crystal; symmetry; case; method; remark; result
BiSbSeTe2; No. 10; +0.75% uniaxial deformation along [010]; r2SCAN+D3(BJ); -; "energy relative to the unstrained cell 0.336 meV/atom; uniaxial stress, positive in tension 0.451 GPa"
AlLaSeS; No. 6; under biaxial strain of +0.8% in the (001) plane; DFT (LDA); -; "energy relative to the unstrained cell 1.211 meV/atom; mean in-plane stress, positive in tension 1.071 GPa"
Ga2CdO4; No. 111; under biaxial strain of -1.2% in the (001) plane; DFT (r2SCAN); -; "energy relative to the unstrained cell 1.986 meV/atom; mean in-plane stress, positive in tension -1.913 GPa"
La2Mg3Ba; No. 123; -1.5% uniaxial deformation along [110]; PET-OMAD-S (machine-learned potential); -; "energy relative to the unstrained cell 0.144 meV/atom; uniaxial stress, positive in tension -0.157 GPa"
rhombohedral GaLaO3; -; +3.6% axial strain along [1-100] at fixed cross-section; PET-OMat-S (machine-learned potential); -; "energy relative to the unstrained cell 12.17 meV/atom; uniaxial stress, positive in tension 8.417 GPa"
In6NP2As3; P3m1; +1% biaxial strain in the (0001) plane; N12; -; "energy relative to the unstrained cell 1.824 meV/atom; mean in-plane stress, positive in tension 1.249 GPa"
ZnMgO2; No. 129; -1.5% uniaxial deformation along [100]; PET-OMAD-S (machine-learned potential); -; "energy relative to the unstrained cell 1.821 meV/atom; uniaxial stress, positive in tension -4.192 GPa"
D03 AlCu3; -; +2% uniaxial deformation along [001]; AM05; doubtful: the k-mesh, or the interpolation on it, may be too coarse; "energy relative to the unstrained cell 1.067 meV/atom; uniaxial stress, positive in tension 0.730 GPa"
AlNaAsH; No. 186; -1% uniaxial deformation along [11-20]; DFT (r2SCAN); -; "energy relative to the unstrained cell 0.551 meV/atom; uniaxial stress, positive in tension -0.957 GPa"
Bi2SiO5; No. 36; +2.4% [001]/[010] shear strain; SevenNet-l3i5+D3(BJ) (machine-learned potential); -; "energy relative to the unstrained cell 1.253 meV/atom; shear stress 1.202 GPa"
zinc-blende AlN; -; -1% uniaxial deformation along [110]; TM; -; "energy relative to the unstrained cell 1.087 meV/atom; uniaxial stress, positive in tension -3.252 GPa"
GeC; No. 166; under biaxial strain of -0.5% in the (0001) plane; PBEsol+D3(BJ); -; "energy relative to the unstrained cell 1.163 meV/atom; mean in-plane stress, positive in tension -2.411 GPa"
ScIn2AlN4; R3m; -1% biaxial strain in the (0001) plane; DFT (r2SCAN); -; "energy relative to the unstrained cell 3.709 meV/atom; mean in-plane stress, positive in tension -5.049 GPa"
MgZnSSe; R3m; +1.5% biaxial strain in the (10-10) plane; DFT-PBEsol; -; "energy relative to the unstrained cell 3.033 meV/atom; mean in-plane stress, positive in tension 1.430 GPa"
Ba2SeH2; No. 139; under biaxial strain of -0.5% in the (100) plane; DFT-PBEsol; -; "energy relative to the unstrained cell 0.306 meV/atom; mean in-plane stress, positive in tension -0.425 GPa"
NiTaSi; No. 216; under biaxial strain of -2% in the (001) plane; MACE-MPA-0 (machine-learned potential); -; "energy relative to the unstrained cell 12.78 meV/atom; mean in-plane stress, positive in tension -6.872 GPa"
tetradymite-type Bi2Te2Se; R-3m; +5.4% shear strain between [11-20] and [1-100]; r2SCAN+D3(BJ); -; "energy relative to the unstrained cell 8.428 meV/atom; shear stress 1.517 GPa"
LaPbSbO6; P312; -1% biaxial strain in the (11-20) plane; PET-MAD-S 1.6 (machine-learned potential); -; "energy relative to the unstrained cell 1.494 meV/atom; mean in-plane stress, positive in tension -1.625 GPa"
Mo4S3SeTe4; No. 156; under biaxial strain of -1.6% in the (0001) plane; rVV10; -; "energy relative to the unstrained cell 6.891 meV/atom; mean in-plane stress, positive in tension -3.138 GPa"
Cd3MgO4; No. 215; +1.5% uniaxial deformation along [110]; DFT (LDA); -; "energy relative to the unstrained cell 0.593 meV/atom; uniaxial stress, positive in tension 0.893 GPa"
GaHf2C; No. 166; -1.5% uniaxial deformation along [11-20]; SevenNet-l3i5 (machine-learned potential); -; "energy relative to the unstrained cell 1.800 meV/atom; uniaxial stress, positive in tension -2.354 GPa"
SrPb3S4; R-3m; +1% uniaxial strain along [1-100], other dimensions held; mBEEF; -; "energy relative to the unstrained cell 0.634 meV/atom; uniaxial stress, positive in tension 0.917 GPa"
CGe2Si5; I-42m; +2.25% shear strain between [110] and [001]; GFN1-xTB (tight binding); -; "energy relative to the unstrained cell 2.006 meV/atom; shear stress 1.493 GPa"
CdCN2; R-3m; +1.2% shear strain between [11-20] and [1-100]; DFT-PBEsol; -; "energy relative to the unstrained cell 0.171 meV/atom; shear stress 0.349 GPa"
Fe3Si; No. 225; -3.6% axial strain along [110] at fixed cross-section; rMS-RPBEl; doubtful; energy relative to the unstrained cell 20.85 meV/atom
NiBaO3; No. 186; +1.6% uniaxial deformation along [1-100]; DFT-PBEsol; -; "energy relative to the unstrained cell 1.375 meV/atom; uniaxial stress, positive in tension 2.093 GPa"
TlSiS3; No. 162; +1.5% equibiaxial strain in (0001), other strain components zero; PET-OMAD-S+D3(BJ) (machine-learned potential); -; "energy relative to the unstrained cell 3.824 meV/atom; mean in-plane stress, positive in tension 1.931 GPa"
MoO3; No. 173; under biaxial strain of +2.4% in the (10-10) plane; DFT-PBEsol; -; "energy relative to the unstrained cell 7.594 meV/atom; mean in-plane stress, positive in tension 4.026 GPa"
V2Mg2O7; No. 12; -1.5% equibiaxial strain in (100), other strain components zero; DFT-PBEsol; -; "energy relative to the unstrained cell 4.399 meV/atom; mean in-plane stress, positive in tension -4.016 GPa"
rutile GeO2; -; +0.8% uniaxial deformation along [110]; rigid-ion Morse (force field); -; "energy relative to the unstrained cell 0.804 meV/atom; uniaxial stress, positive in tension 3.386 GPa"
PbGe2Te3; No. 8; under biaxial strain of -2% in the (001) plane; DFT (r2SCAN); -; "energy relative to the unstrained cell 19.01 meV/atom; mean in-plane stress, positive in tension 1.250 GPa"
CdCuOS; P4/nmm; -1.5% biaxial strain in the (100) plane; DFT-PBEsol; doubtful; energy relative to the unstrained cell 2.387 meV/atom